We ran HSE06 on a substitutional C impurity at the O site neighboring an O vacancy defect in monoclinic zirconium(IV) oxide (P21/c) (charge +1, spin 1/2, on the O site with 4 Zr at a mean 2.21 Å and the O site with 3 Zr at a mean 2.09 Å, about C1 symmetry, nucleus: O with 3 Zr at 2.03 to 2.19 Å, 3.05 Å from the atom with the most spin) (remark: this charge is never the stable one) and found that its atomic p spin population ρ_p (PAW sphere) is 0.019 electrons. We ran HSE06 on a substitutional N impurity at the O site neighboring a Zn vacancy defect in InGaZnO4 (indium gallium zinc oxide) (P2/m) (Ga and Zn ordered in rows, charge -2, spin 1/2, on the O site with 2 Ga and 2 Zn at a mean 2.03 Å, about Cs symmetry, nucleus: N with 2 Ga at 1.90 Å and 1 Zn at 1.95 Å, part of the defect and with the most spin) and found that its atomic p spin population ρ_p (PAW sphere) is 0.583 electrons.